First-principles data

| formula | case | theory | remark | result |
|---|---|---|---|---|
| a-SiO₂ (1.4 free OH nm⁻²) | etch step (*O)3SiF + HF(g) + H2O(g) → (*O)2SiF2 + *OH + H2O(g) (HF breaking the Si-O back bond, with H2O as the proton's relay), Si site, starting coordination 1 F (1.58 Å) + 3 O (1.63, 1.63, 1.65 Å), rupture of the 1.65 Å bond, lateral cell area 1.45 nm² | rev-vdW-DF2//r²SCAN+rVV10 | not checked against measurements; one patch of a glass that a learned potential made; one site of one small amorphous model; the surface is metastable, as it has a lower form | E_coads (both molecules before reaction, negative when bound) -1.07 eV; overall reaction energy at the best site identified (reactants and products both separated) -1.83 eV |
| β-Si3N4(0001) with 6.0 NH2 and 6.0 NH per nm² | etch step (*N)2(*NH)SiH + HF(g) + H2O(g) → (*N)2SiHF···*NH2 + H2O(g) (HF adding across the Si-N back bond (to *NH), with H2O as the proton's relay), 1.50 nm² cell | HSE06-D3(BJ)//r²SCAN+rVV10 with a ωB97M-V cluster correction | not checked against measurements | E_coads (both molecules before reaction, negative when bound) -1.32 eV |